Relaxed structures from a DFT study of the reaction O-H* + Ti(OEt)4 → O-Ti(OEt)3* + EtOH (first ligand exchange) on hydroxylated anatase TiO2(001), with 4.7 terminal OH per nm²

They can include metastable forms and reference structures, such as a clean host or a free molecule. Learned potentials proposed many of the starting structures, and made any amorphous part.

A molecule (C8H20O4Ti), relaxed in r2SCAN+rVV10:
33
C8H20O4Ti
Ti -0.046 -0.085 -0.318
C -0.326 -3.589 -0.734
C -1.413 -2.668 -1.255
O -1.23 -1.343 -0.829
H 0.655 -3.262 -1.083
H -0.318 -3.589 0.357
H -0.495 -4.611 -1.078
H -1.432 -2.688 -2.352
H -2.396 -3.005 -0.906
C -1.127 2.674 -2.299
C -0.205 1.58 -2.804
O 0.443 0.919 -1.743
H -1.603 3.191 -3.135
H -0.566 3.406 -1.715
H -1.908 2.253 -1.663
H -0.772 0.852 -3.398
H 0.567 2.005 -3.456
C 1.131 -1.427 2.681
C 2.023 -1.483 1.456
O 1.449 -0.836 0.35
H 0.17 -1.906 2.48
H 0.937 -0.393 2.969
H 1.603 -1.939 3.521
H 2.99 -1.012 1.667
H 2.223 -2.527 1.18
C 0.674 2.73 1.51
C -0.749 2.204 1.547
O -0.872 0.961 0.903
H 1.354 2.034 2.007
H 0.741 3.696 2.015
H 1.01 2.854 0.479
H -1.085 2.087 2.584
H -1.428 2.918 1.064

A slab (C8H32O82Ti37), relaxed in r2SCAN+rVV10 with the first 63 atoms held:
159
Lattice="11.3252 0 0 0 11.3252 0 0 0 30" pbc="T T F"
H 8.209 0.358 6
H 1.219 0.565 6.51
H 5.074 3.08 6.616
O 7.602 0.597 6.709
H 11.316 2.146 6.725
O 0.296 0.587 6.818
O 3.492 0.589 6.821
H 3.692 1.567 6.768
H 7.426 2.144 6.76
O 11.254 3.138 6.787
O 4.137 3.077 6.883
O 7.269 3.125 6.881
O 0.017 5.879 7.621
O 3.733 5.895 7.627
O 7.56 5.909 7.598
O 11.28 9.149 7.622
O 3.805 9.166 7.598
O 7.571 9.197 7.658
Ti 11.31 4.165 8.206
Ti 3.755 10.856 8.22
Ti 7.536 10.867 8.233
Ti 3.772 4.221 8.28
Ti 7.527 4.213 8.252
Ti 11.322 10.812 8.269
Ti -0.001 7.499 8.414
Ti 3.772 7.538 8.405
Ti 7.549 7.511 8.417
O 5.666 11.151 8.643
O 1.909 3.917 8.657
O 9.411 4.004 8.693
O 9.453 11.131 8.65
O 5.644 4.198 8.778
O 5.663 7.532 8.775
O 9.434 7.519 8.785
O 1.884 7.566 8.78
O 1.871 10.9 8.752
O 3.765 3.738 10.233
O 7.541 3.722 10.218
O 11.323 3.737 10.187
O 7.551 11.246 10.197
O 11.315 11.25 10.237
O 3.781 11.277 10.204
O 3.774 7.502 10.328
O 7.546 7.479 10.333
O 11.324 7.494 10.337
Ti 1.874 3.714 10.639
Ti 9.431 3.734 10.633
Ti 5.655 11.305 10.639
Ti 9.438 11.298 10.65
Ti 5.659 3.75 10.664
Ti 1.887 7.501 10.727
Ti 5.658 7.518 10.728
Ti 9.437 7.509 10.728
Ti 1.89 11.271 10.658
O 1.876 1.839 11.058
O 5.665 1.846 11.059
O 9.434 1.844 11.06
O 1.883 5.615 11.093
O 5.657 5.631 11.125
O 9.435 5.617 11.103
O 1.894 9.389 11.119
O 5.66 9.404 11.093
O 9.427 9.398 11.096
O 5.659 11.303 12.634
O 9.429 11.283 12.602
O 1.875 3.724 12.669
O 5.64 3.734 12.696
O 9.453 3.723 12.683
O 1.89 7.496 12.697
O 5.675 7.534 12.667
O 9.421 7.505 12.698
O 1.877 11.29 12.651
Ti 1.879 9.408 13.038
Ti 5.67 9.424 13.03
Ti 9.429 9.403 13.031
Ti 9.416 1.83 13.077
Ti 1.869 1.855 13.091
Ti 5.66 1.859 13.112
Ti 1.881 5.595 13.126
Ti 5.667 5.622 13.099
Ti 9.446 5.576 13.13
O 3.776 9.418 13.422
O 11.318 9.401 13.423
O 7.548 9.454 13.438
O 3.751 1.818 13.534
O 11.319 1.832 13.517
O 7.538 1.876 13.519
O 3.777 5.621 13.546
O 7.554 5.611 13.549
O 0.002 5.634 13.578
O 9.44 1.347 14.956
O 5.668 6.077 14.99
O 5.659 9.346 14.985
O 1.883 9.416 14.978
O 9.44 9.45 14.981
O 5.639 1.61 15.074
O 1.854 1.654 15.086
O 9.417 5.743 15.112
O 1.919 5.762 15.099
Ti 3.773 9.388 15.331
Ti 11.319 9.382 15.347
Ti 7.551 9.415 15.37
Ti 3.75 1.38 15.489
Ti 7.566 1.375 15.507
Ti 11.299 1.355 15.472
Ti 3.798 6.078 15.496
Ti 7.539 6.082 15.502
Ti 0.006 6.024 15.569
O 7.653 7.749 16.123
O 11.324 7.739 16.125
O 3.681 7.752 16.116
O 3.783 11.033 16.126
O 0.039 11.021 16.151
O 7.492 10.998 16.219
O 7.801 2.504 16.789
H 7.536 3.998 16.836
O 10.895 2.504 16.851
H 3.814 4.008 16.885
O 4.151 4.954 16.911
O 7.19 4.951 16.925
O 3.712 2.459 16.96
H 9.936 2.532 17.037
O 0.04 5.04 17.034
H 11.279 4.049 17.06
H 4.504 2.462 17.557
H 5.732 8.983 17.742
H 6.634 2.697 17.801
O 5.621 6.982 18.096
O 5.866 2.977 18.396
Ti 5.699 5.243 18.519
H 2.4 6.494 18.593
C 5.757 8.284 18.591
H 8.664 6.157 18.743
H 6.736 0.439 18.765
H 9.031 3.672 18.852
H 2.657 4.017 18.887
H 4.98 0.495 19.001
H 6.742 8.389 19.065
H 3.676 8.559 19.072
C 5.942 0.781 19.433
H 1.087 5.798 19.54
C 2.157 6.007 19.539
H 10.349 4.575 19.605
O 4.33 4.937 19.65
C 4.647 8.613 19.569
C 6.014 2.272 19.657
C 9.291 4.324 19.689
C 2.937 4.717 19.684
O 7.071 5.252 19.692
C 8.443 5.58 19.65
H 4.778 9.617 19.972
H 6.963 2.577 20.102
H 5.209 2.639 20.292
H 6.056 0.264 20.388
H 2.388 6.692 20.355
H 4.65 7.899 20.394
H 8.665 6.217 20.514
H 9.129 3.775 20.618
H 2.702 4.234 20.641

A slab (C8H32O82Ti37), relaxed in r2SCAN+rVV10 with the first 63 atoms held:
159
Lattice="11.3252 0 0 0 11.3252 0 0 0 30" pbc="T T F"
H 8.209 0.358 6
H 1.219 0.565 6.51
H 5.074 3.08 6.616
O 7.602 0.597 6.709
H 11.316 2.146 6.725
O 0.296 0.587 6.818
O 3.492 0.589 6.821
H 3.692 1.567 6.768
H 7.426 2.144 6.76
O 11.254 3.138 6.787
O 4.137 3.077 6.883
O 7.269 3.125 6.881
O 0.017 5.879 7.621
O 3.733 5.895 7.627
O 7.56 5.909 7.598
O 11.28 9.149 7.622
O 3.805 9.166 7.598
O 7.571 9.197 7.658
Ti 11.31 4.165 8.206
Ti 3.755 10.856 8.22
Ti 7.536 10.867 8.233
Ti 3.772 4.221 8.28
Ti 7.527 4.213 8.252
Ti 11.322 10.812 8.269
Ti -0.001 7.499 8.414
Ti 3.772 7.538 8.405
Ti 7.549 7.511 8.417
O 5.666 11.151 8.643
O 1.909 3.917 8.657
O 9.411 4.004 8.693
O 9.453 11.131 8.65
O 5.644 4.198 8.778
O 5.663 7.532 8.775
O 9.434 7.519 8.785
O 1.884 7.566 8.78
O 1.871 10.9 8.752
O 3.765 3.738 10.233
O 7.541 3.722 10.218
O 11.323 3.737 10.187
O 7.551 11.246 10.197
O 11.315 11.25 10.237
O 3.781 11.277 10.204
O 3.774 7.502 10.328
O 7.546 7.479 10.333
O 11.324 7.494 10.337
Ti 1.874 3.714 10.639
Ti 9.431 3.734 10.633
Ti 5.655 11.305 10.639
Ti 9.438 11.298 10.65
Ti 5.659 3.75 10.664
Ti 1.887 7.501 10.727
Ti 5.658 7.518 10.728
Ti 9.437 7.509 10.728
Ti 1.89 11.271 10.658
O 1.876 1.839 11.058
O 5.665 1.846 11.059
O 9.434 1.844 11.06
O 1.883 5.615 11.093
O 5.657 5.631 11.125
O 9.435 5.617 11.103
O 1.894 9.389 11.119
O 5.66 9.404 11.093
O 9.427 9.398 11.096
O 5.661 11.303 12.633
O 9.427 11.283 12.602
O 1.875 3.725 12.669
O 5.642 3.734 12.697
O 9.453 3.723 12.683
O 1.891 7.497 12.698
O 5.675 7.534 12.668
O 9.425 7.505 12.699
O 1.877 11.29 12.65
Ti 1.881 9.408 13.039
Ti 5.671 9.424 13.03
Ti 9.429 9.403 13.031
Ti 9.414 1.83 13.075
Ti 1.867 1.855 13.088
Ti 5.661 1.859 13.111
Ti 1.885 5.594 13.128
Ti 5.668 5.621 13.1
Ti 9.452 5.577 13.131
O 3.777 9.422 13.424
O 11.319 9.407 13.425
O 7.548 9.453 13.438
O 3.751 1.824 13.53
O 11.316 1.832 13.512
O 7.537 1.876 13.519
O 3.779 5.62 13.546
O 0.006 5.633 13.582
O 7.558 5.611 13.55
O 9.438 1.342 14.954
O 5.67 6.073 14.992
O 1.884 9.409 14.979
O 5.659 9.35 14.986
O 9.439 9.447 14.981
O 1.85 1.65 15.076
O 5.639 1.605 15.073
O 9.423 5.745 15.116
O 1.923 5.767 15.103
Ti 3.773 9.395 15.334
Ti 11.319 9.386 15.347
Ti 7.552 9.413 15.369
Ti 3.746 1.388 15.48
Ti 7.564 1.37 15.509
Ti 11.296 1.357 15.466
Ti 3.802 6.084 15.502
Ti 7.543 6.076 15.503
Ti 0.011 6.027 15.578
O 7.647 7.744 16.124
O 11.32 7.743 16.125
O 3.7 7.756 16.124
O 3.779 11.04 16.125
O 0.038 11.024 16.151
O 7.491 10.992 16.225
O 7.795 2.499 16.788
O 10.902 2.521 16.836
H 7.538 3.988 16.84
O 3.69 2.49 16.928
H 3.809 4.044 16.9
O 7.198 4.945 16.923
O 4.161 4.983 16.933
H 9.946 2.548 17.034
H 11.294 4.068 17.073
O 0.051 5.059 17.056
H 4.487 2.497 17.524
H 5.787 8.944 17.69
H 6.599 2.669 17.796
O 5.658 6.981 18.195
O 5.824 2.952 18.374
Ti 5.732 5.232 18.543
H 6.165 0.288 18.596
H 2.861 6.907 18.563
C 5.784 8.316 18.591
H 8.784 5.895 18.739
H 7.925 8.265 18.804
H 9.004 3.398 18.945
H 2.516 4.443 18.895
H 4.473 0.667 18.964
H 4.895 8.596 19.172
C 5.498 0.741 19.334
C 7.05 8.54 19.395
C 2.499 6.506 19.511
H 1.408 6.557 19.508
C 5.882 2.178 19.604
H 10.361 4.264 19.682
O 4.352 4.944 19.669
C 2.946 5.068 19.688
O 7.124 5.125 19.687
C 8.513 5.367 19.661
H 7.14 9.59 19.678
C 9.289 4.069 19.759
H 6.894 2.265 20.003
H 5.566 0.161 20.256
H 5.197 2.672 20.291
H 2.881 7.129 20.322
H 7.037 7.931 20.3
H 8.759 6.024 20.504
H 2.594 4.672 20.647
H 9.09 3.566 20.707

A slab (C8H32O82Ti37), relaxed in r2SCAN+rVV10 with the first 63 atoms held:
159
Lattice="11.3252 0 0 0 11.3252 0 0 0 30" pbc="T T F"
H 8.209 0.358 6
H 1.219 0.565 6.51
H 5.074 3.08 6.616
O 7.602 0.597 6.709
H 11.316 2.146 6.725
O 0.296 0.587 6.818
O 3.492 0.589 6.821
H 3.692 1.567 6.768
H 7.426 2.144 6.76
O 11.254 3.138 6.787
O 4.137 3.077 6.883
O 7.269 3.125 6.881
O 0.017 5.879 7.621
O 3.733 5.895 7.627
O 7.56 5.909 7.598
O 11.28 9.149 7.622
O 3.805 9.166 7.598
O 7.571 9.197 7.658
Ti 11.31 4.165 8.206
Ti 3.755 10.856 8.22
Ti 7.536 10.867 8.233
Ti 3.772 4.221 8.28
Ti 7.527 4.213 8.252
Ti 11.322 10.812 8.269
Ti -0.001 7.499 8.414
Ti 3.772 7.538 8.405
Ti 7.549 7.511 8.417
O 5.666 11.151 8.643
O 1.909 3.917 8.657
O 9.411 4.004 8.693
O 9.453 11.131 8.65
O 5.644 4.198 8.778
O 5.663 7.532 8.775
O 9.434 7.519 8.785
O 1.884 7.566 8.78
O 1.871 10.9 8.752
O 3.765 3.738 10.233
O 7.541 3.722 10.218
O 11.323 3.737 10.187
O 7.551 11.246 10.197
O 11.315 11.25 10.237
O 3.781 11.277 10.204
O 3.774 7.502 10.328
O 7.546 7.479 10.333
O 11.324 7.494 10.337
Ti 1.874 3.714 10.639
Ti 9.431 3.734 10.633
Ti 5.655 11.305 10.639
Ti 9.438 11.298 10.65
Ti 5.659 3.75 10.664
Ti 1.887 7.501 10.727
Ti 5.658 7.518 10.728
Ti 9.437 7.509 10.728
Ti 1.89 11.271 10.658
O 1.876 1.839 11.058
O 5.665 1.846 11.059
O 9.434 1.844 11.06
O 1.883 5.615 11.093
O 5.657 5.631 11.125
O 9.435 5.617 11.103
O 1.894 9.389 11.119
O 5.66 9.404 11.093
O 9.427 9.398 11.096
O 1.896 11.278 12.627
O 5.643 11.3 12.637
O 9.436 11.299 12.639
O 1.867 3.708 12.677
O 5.681 3.721 12.692
O 9.425 3.718 12.676
O 1.893 7.5 12.689
O 5.66 7.523 12.677
O 9.427 7.514 12.677
Ti 1.896 9.397 13.04
Ti 5.652 9.42 13.03
Ti 9.429 9.415 13.025
Ti 1.885 1.83 13.078
Ti 5.656 1.864 13.108
Ti 9.43 1.869 13.098
Ti 1.897 5.588 13.119
Ti 5.659 5.618 13.126
Ti 9.427 5.604 13.106
O -0.001 9.38 13.422
O 3.771 9.363 13.442
O 7.544 9.39 13.418
O 3.775 1.826 13.533
O 11.306 1.81 13.537
O 3.773 5.558 13.545
O 11.318 5.597 13.526
O 7.55 1.779 13.55
O 7.554 5.583 13.558
O 1.879 1.464 14.984
O 5.673 6.043 15.023
O 9.447 5.985 15.03
O 5.664 9.446 14.979
O 1.882 9.535 14.992
O 9.431 9.463 14.969
O 5.649 1.741 15.101
O 9.437 1.8 15.123
O 1.864 5.943 15.053
Ti 7.544 9.431 15.338
Ti 11.321 9.454 15.331
Ti 3.775 9.424 15.372
Ti 0.013 1.442 15.501
Ti 3.753 1.425 15.504
Ti 7.559 1.464 15.523
Ti 3.791 6.114 15.525
Ti 7.55 6.128 15.519
Ti 11.31 6.151 15.465
O 0.025 7.834 16.133
O 3.857 11.098 16.144
O 7.542 11.121 16.102
O 11.228 11.11 16.124
O 3.731 7.846 16.207
O 7.571 7.84 16.162
H 3.699 3.533 16.838
O 3.833 4.993 16.814
O 0.369 2.539 16.945
O 3.424 2.544 16.931
H 0.036 3.485 16.895
O 11.236 5.042 16.903
O 7.57 5.063 16.906
H 7.583 4.072 17.018
O 7.484 2.495 17.071
H 0.677 5.033 17.54
H 6.737 2.321 17.659
H 1.789 9.877 17.711
H 2.737 4.812 17.794
O 1.912 0.523 18.2
O 1.971 4.525 18.413
Ti 1.914 2.271 18.547
C 1.78 10.516 18.605
H 2.644 7.128 18.68
H 10.963 10.579 18.788
H 4.804 1.199 18.948
H 10.145 1.69 18.881
H 9.903 4.176 18.887
H 0.909 6.939 18.993
H 5.204 2.924 19.114
H 2.659 10.239 19.203
C 1.908 6.746 19.392
C 0.502 10.305 19.394
C 4.679 2.081 19.594
C 2.112 5.27 19.65
C 10.469 2.275 19.75
O 3.317 2.407 19.696
O 0.539 2.474 19.692
H 0.404 9.26 19.69
C 9.727 3.596 19.794
H 8.652 3.417 19.871
H 3.102 5.056 20.058
H 1.365 4.859 20.328
H 2.016 7.302 20.325
H 0.507 10.925 20.292
H 10.254 1.684 20.649
H 10.039 4.186 20.657
H 6.332 1.584 20.884
C 5.268 1.819 20.966
H 4.763 0.978 21.442
H 5.153 2.695 21.605

A slab (C8H32O82Ti37), relaxed in r2SCAN+rVV10 with the first 63 atoms held:
159
Lattice="11.3252 0 0 0 11.3252 0 0 0 30" pbc="T T F"
H 8.209 0.358 6
H 1.219 0.565 6.51
H 5.074 3.08 6.616
O 7.602 0.597 6.709
H 11.316 2.146 6.725
O 0.296 0.587 6.818
O 3.492 0.589 6.821
H 3.692 1.567 6.768
H 7.426 2.144 6.76
O 11.254 3.138 6.788
O 4.137 3.077 6.883
O 7.269 3.125 6.881
O 0.017 5.879 7.621
O 3.733 5.895 7.627
O 7.56 5.909 7.598
O 11.28 9.149 7.622
O 3.805 9.166 7.598
O 7.571 9.197 7.658
Ti 11.31 4.165 8.206
Ti 3.755 10.856 8.22
Ti 7.536 10.867 8.233
Ti 3.772 4.221 8.28
Ti 7.527 4.213 8.252
Ti 11.322 10.812 8.269
Ti -0.001 7.499 8.414
Ti 3.772 7.538 8.405
Ti 7.549 7.511 8.417
O 9.453 11.131 8.65
O 5.666 11.151 8.643
O 1.91 3.917 8.657
O 9.411 4.004 8.693
O 5.644 4.198 8.778
O 5.663 7.532 8.775
O 9.434 7.519 8.785
O 1.884 7.566 8.78
O 1.871 10.9 8.752
O 3.765 3.738 10.233
O 7.541 3.722 10.218
O 11.323 3.737 10.187
O 7.551 11.246 10.197
O 11.315 11.25 10.237
O 3.781 11.277 10.204
O 3.774 7.502 10.328
O 7.546 7.479 10.333
O 11.324 7.494 10.337
Ti 1.874 3.714 10.639
Ti 9.431 3.734 10.633
Ti 5.655 11.305 10.639
Ti 9.438 11.298 10.65
Ti 5.659 3.75 10.664
Ti 1.887 7.501 10.727
Ti 5.658 7.518 10.728
Ti 9.437 7.51 10.728
Ti 1.89 11.271 10.658
O 1.876 1.839 11.058
O 5.665 1.846 11.06
O 9.434 1.844 11.06
O 1.883 5.615 11.093
O 5.657 5.632 11.125
O 9.435 5.617 11.103
O 1.894 9.389 11.119
O 5.66 9.404 11.093
O 9.427 9.398 11.096
O 5.661 11.282 12.606
O 1.911 3.735 12.661
O 5.679 3.728 12.695
O 9.385 3.737 12.658
O 1.901 7.501 12.686
O 5.65 7.526 12.699
O 9.396 7.503 12.681
O 1.866 11.287 12.658
O 9.46 11.296 12.652
Ti 5.652 9.414 13.034
Ti 9.473 9.416 13.038
Ti 5.669 1.825 13.075
Ti 1.883 1.857 13.093
Ti 9.468 1.876 13.086
Ti 1.888 5.604 13.104
Ti 5.657 5.593 13.111
Ti 9.393 5.607 13.09
Ti 1.828 9.408 13.054
O 11.314 9.347 13.428
O 3.756 9.444 13.445
O 7.546 9.434 13.428
O 3.802 1.819 13.495
O 7.571 1.785 13.509
O 11.322 1.891 13.456
O 11.297 5.634 13.499
O 3.775 5.66 13.53
O 7.518 5.664 13.562
O 5.688 1.457 14.986
O 1.937 1.746 15.024
O 9.441 9.298 14.991
O 1.853 9.356 15.03
O 5.656 9.437 15.002
O 9.422 1.893 15.121
O 5.624 5.737 15.119
O 9.411 5.7 15.069
O 1.893 5.791 15.065
Ti 3.748 9.424 15.33
Ti 7.549 9.395 15.318
Ti 3.798 1.421 15.473
Ti 7.575 1.418 15.455
Ti 0.015 1.711 15.518
Ti 11.261 5.718 15.455
Ti 3.76 6.064 15.496
Ti 11.297 9.446 15.459
Ti 7.515 6.029 15.563
O 11.285 11.235 15.571
O 0.232 3.8 15.704
O 0.058 7.516 16.021
O 3.775 7.738 16.093
O 7.535 7.738 16.113
O 3.71 11.056 16.132
O 7.663 11.059 16.083
H 0.944 3.719 16.356
O 4.033 2.492 16.883
O 7.184 2.518 16.899
H 3.879 3.469 17.006
H 6.231 2.509 17.106
H 7.493 4.083 17.077
O 3.642 5.038 17.061
O 7.567 5.076 17.059
O 0.395 1.838 17.339
O 10.941 5.641 17.492
O 10.996 9.432 17.454
H 10.002 3.831 17.63
H 10.125 11.279 17.617
H 0.815 1.055 17.707
H 2.935 5.29 17.668
Ti 11.232 7.517 17.977
C 10.276 10.394 18.233
C 10.623 4.467 18.261
H 0.23 3.927 18.445
H 2.958 9.698 18.419
H 9.292 9.976 18.461
H 3.561 7.256 18.605
O 1.537 7.457 18.672
H 7.477 8.64 18.737
H 7.455 6.884 18.89
C 2.8 7.711 19.247
O 9.999 7.673 19.25
H 0.683 11.14 19.293
H 8.953 5.224 19.387
C 7.583 7.815 19.443
C 3.066 9.195 19.382
C 11.015 10.742 19.505
C 9.913 4.742 19.562
H 4.087 9.354 19.735
H 9.729 3.778 20.042
H 10.458 0.179 20.055
C 8.928 7.858 20.139
H 2.378 9.653 20.093
H 11.138 9.865 20.143
H 10.512 5.353 20.239
H 2.834 7.219 20.226
H 6.786 7.896 20.187
H 9.071 8.819 20.65
H 8.988 7.074 20.903

A slab (C6H26O81Ti37), relaxed in r2SCAN+rVV10 with the first 63 atoms held:
150
Lattice="11.3252 0 0 0 11.3252 0 0 0 30" pbc="T T F"
H 8.209 0.358 6
H 1.219 0.565 6.51
H 5.074 3.08 6.616
O 7.602 0.597 6.709
H 11.316 2.146 6.725
O 0.296 0.587 6.818
O 3.492 0.589 6.821
H 3.692 1.567 6.768
H 7.426 2.144 6.76
O 11.254 3.138 6.787
O 4.137 3.077 6.883
O 7.269 3.125 6.881
O 0.017 5.879 7.621
O 3.733 5.895 7.627
O 7.56 5.909 7.598
O 11.28 9.149 7.622
O 3.805 9.166 7.598
O 7.571 9.197 7.658
Ti 11.31 4.165 8.206
Ti 3.755 10.856 8.22
Ti 7.536 10.867 8.233
Ti 3.772 4.221 8.28
Ti 7.527 4.213 8.252
Ti 11.322 10.812 8.269
Ti -0.001 7.499 8.414
Ti 3.772 7.538 8.405
Ti 7.549 7.511 8.417
O 5.666 11.151 8.643
O 1.909 3.917 8.657
O 9.411 4.004 8.693
O 9.453 11.131 8.65
O 5.644 4.198 8.778
O 5.663 7.532 8.775
O 9.434 7.519 8.785
O 1.884 7.566 8.78
O 1.871 10.9 8.752
O 3.765 3.738 10.233
O 7.541 3.722 10.218
O 11.323 3.737 10.187
O 7.551 11.246 10.197
O 11.315 11.25 10.237
O 3.781 11.277 10.204
O 3.774 7.502 10.328
O 7.546 7.479 10.333
O 11.324 7.494 10.337
Ti 1.874 3.714 10.639
Ti 9.431 3.734 10.633
Ti 5.655 11.305 10.639
Ti 9.438 11.298 10.65
Ti 5.659 3.75 10.664
Ti 1.887 7.501 10.727
Ti 5.658 7.518 10.728
Ti 9.437 7.509 10.728
Ti 1.89 11.271 10.658
O 1.876 1.839 11.058
O 5.665 1.846 11.059
O 9.434 1.844 11.06
O 1.883 5.615 11.093
O 5.657 5.631 11.125
O 9.435 5.617 11.103
O 1.894 9.389 11.119
O 5.66 9.404 11.093
O 9.427 9.398 11.096
O 5.62 11.297 12.616
O 9.461 11.288 12.621
O 1.871 3.729 12.676
O 5.676 3.728 12.689
O 9.417 3.722 12.695
O 1.885 7.511 12.669
O 5.654 7.52 12.701
O 9.445 7.505 12.697
O 1.893 11.29 12.651
Ti 1.889 9.413 13.034
Ti 5.652 9.417 13.021
Ti 9.45 9.404 13.02
Ti 5.652 1.844 13.088
Ti 9.424 1.834 13.091
Ti 1.879 1.858 13.095
Ti 1.886 5.616 13.102
Ti 5.697 5.594 13.129
Ti 9.41 5.59 13.136
O 0.009 9.401 13.425
O 3.769 9.409 13.43
O 7.55 9.44 13.378
O 3.758 1.838 13.537
O 7.541 1.768 13.502
O 11.318 1.808 13.518
O 3.784 5.63 13.54
O 11.313 5.616 13.569
O 7.546 5.658 13.556
O 5.657 1.622 15.028
O 9.439 1.606 15.05
O 1.901 6.053 14.995
O 1.887 9.403 15
O 9.445 9.44 14.958
O 5.664 9.498 14.966
O 1.861 1.668 15.067
O 5.641 5.73 15.146
O 9.438 5.72 15.151
Ti 0 9.406 15.345
Ti 3.777 9.443 15.344
Ti 7.555 9.457 15.276
Ti 3.757 1.445 15.521
Ti 11.317 1.403 15.49
Ti 7.505 1.537 15.51
H 8.774 3.74 15.532
Ti 0.013 6.085 15.52
Ti 3.776 6.111 15.482
Ti 7.523 6.004 15.657
O 7.869 3.55 15.821
O 7.544 7.768 15.963
O 7.605 11.126 16.014
O 3.848 7.791 16.113
O 11.267 7.777 16.147
O 11.316 11.056 16.132
O 3.76 11.074 16.152
O 3.828 2.505 16.928
O 11.241 2.539 16.923
H 0.282 4.055 16.933
O 3.399 5.033 16.941
O 0.368 5.053 16.942
H 3.711 3.497 16.969
H 2.447 5.056 17.161
O 7.018 1.947 17.408
O 7.424 5.497 17.378
H 10.453 2.674 17.5
H 5.899 0.253 17.721
Ti 7.628 3.755 17.915
C 6.387 1.023 18.319
O 9.324 3.502 18.525
H 8.197 11.245 18.696
H 5.618 1.578 18.857
H 10.194 6.031 18.897
H 5.289 5.474 19.146
C 7.412 0.43 19.257
H 3.944 3.363 19.325
O 6.582 3.901 19.353
H 11.101 3.782 19.481
C 10.045 4.021 19.644
C 9.855 5.513 19.795
H 7.869 1.207 19.875
C 5.54 4.701 19.881
H 6.932 11.032 19.919
H 8.805 5.757 19.967
C 4.328 3.859 20.217
H 9.708 3.485 20.538
H 3.539 4.496 20.624
H 10.437 5.874 20.645
H 5.928 5.196 20.779
H 4.577 3.101 20.961

A slab (C6H26O81Ti37), relaxed in r2SCAN+rVV10 with the first 63 atoms held:
150
Lattice="11.3252 0 0 0 11.3252 0 0 0 30" pbc="T T F"
H 8.209 0.358 6
H 1.219 0.565 6.51
H 5.074 3.08 6.616
O 7.602 0.597 6.709
H 11.316 2.146 6.725
O 0.296 0.587 6.818
O 3.492 0.589 6.821
H 3.692 1.567 6.768
H 7.426 2.144 6.76
O 11.254 3.138 6.787
O 4.137 3.077 6.883
O 7.269 3.125 6.881
O 0.017 5.879 7.621
O 3.733 5.895 7.627
O 7.56 5.909 7.598
O 11.28 9.149 7.622
O 3.805 9.166 7.598
O 7.571 9.197 7.658
Ti 11.31 4.165 8.206
Ti 3.755 10.856 8.22
Ti 7.536 10.867 8.233
Ti 3.772 4.221 8.28
Ti 7.527 4.213 8.252
Ti 11.322 10.812 8.269
Ti -0.001 7.499 8.414
Ti 3.772 7.538 8.405
Ti 7.549 7.511 8.417
O 5.666 11.151 8.643
O 1.909 3.917 8.657
O 9.411 4.004 8.693
O 9.453 11.131 8.65
O 5.644 4.198 8.778
O 5.663 7.532 8.775
O 9.434 7.519 8.785
O 1.884 7.566 8.78
O 1.871 10.9 8.752
O 3.765 3.738 10.233
O 7.541 3.722 10.218
O 11.323 3.737 10.187
O 7.551 11.246 10.197
O 11.315 11.25 10.237
O 3.781 11.277 10.204
O 3.774 7.502 10.328
O 7.546 7.479 10.333
O 11.324 7.494 10.337
Ti 1.874 3.714 10.639
Ti 9.431 3.734 10.633
Ti 5.655 11.305 10.639
Ti 9.438 11.298 10.65
Ti 5.659 3.75 10.664
Ti 1.887 7.501 10.727
Ti 5.658 7.518 10.728
Ti 9.437 7.509 10.728
Ti 1.89 11.271 10.658
O 1.876 1.839 11.058
O 5.665 1.846 11.059
O 9.434 1.844 11.06
O 1.883 5.615 11.093
O 5.657 5.631 11.125
O 9.435 5.617 11.103
O 1.894 9.389 11.119
O 5.66 9.404 11.093
O 9.427 9.398 11.096
O 5.618 11.296 12.616
O 9.46 11.288 12.621
O 1.871 3.728 12.675
O 5.674 3.727 12.689
O 9.416 3.721 12.695
O 1.883 7.512 12.666
O 5.655 7.519 12.701
O 9.446 7.504 12.697
O 1.894 11.29 12.652
Ti 1.89 9.414 13.035
Ti 5.651 9.417 13.022
Ti 9.451 9.404 13.02
Ti 5.654 1.843 13.089
Ti 9.426 1.834 13.092
Ti 1.883 1.86 13.097
Ti 1.885 5.617 13.099
Ti 5.696 5.594 13.129
Ti 9.408 5.589 13.136
O 0.01 9.399 13.426
O 3.768 9.404 13.432
O 7.55 9.439 13.376
O 3.757 1.84 13.54
O 7.54 1.77 13.501
O 11.319 1.808 13.52
O 3.783 5.627 13.539
O 11.313 5.615 13.566
O 7.546 5.656 13.556
O 5.656 1.624 15.029
O 9.438 1.609 15.049
O 1.9 6.075 14.986
O 1.888 9.4 15.001
O 9.445 9.442 14.957
O 5.663 9.502 14.965
O 1.861 1.681 15.073
O 5.639 5.732 15.146
O 9.44 5.72 15.15
Ti 0 9.406 15.345
Ti 3.777 9.44 15.347
Ti 7.555 9.458 15.274
Ti 3.757 1.447 15.529
Ti 11.317 1.406 15.491
Ti 7.506 1.536 15.511
H 8.772 3.744 15.549
Ti 0.014 6.087 15.516
Ti 3.774 6.112 15.479
Ti 7.523 6.009 15.655
O 7.866 3.548 15.832
O 7.543 7.773 15.964
O 7.607 11.126 16.012
O 3.854 7.791 16.119
O 11.262 7.778 16.148
O 11.318 11.059 16.13
O 3.758 11.075 16.151
O 3.835 2.497 16.945
O 11.229 2.541 16.927
H 0.279 4.049 16.928
O 0.384 5.047 16.929
O 3.375 5.02 16.919
H 3.701 3.488 16.976
H 2.417 5.04 17.122
O 7.018 1.938 17.405
O 7.434 5.505 17.372
H 10.441 2.675 17.503
H 5.908 0.238 17.709
Ti 7.611 3.759 17.915
C 6.393 1.008 18.311
O 9.306 3.515 18.53
H 8.204 11.233 18.679
H 5.181 6.106 18.809
H 5.619 1.553 18.852
H 10.172 6.05 18.855
C 7.421 0.415 19.245
H 4.5 3.749 19.326
O 6.542 3.846 19.332
H 11.086 3.812 19.476
C 10.03 4.053 19.639
C 9.841 5.549 19.764
C 5.14 5.748 19.837
H 7.879 1.191 19.862
C 5.303 4.243 19.885
H 8.792 5.795 19.94
H 6.945 11.013 19.906
H 4.172 6.025 20.259
H 5.926 6.241 20.41
H 9.696 3.534 20.543
H 10.43 5.925 20.603
H 5.271 3.877 20.917
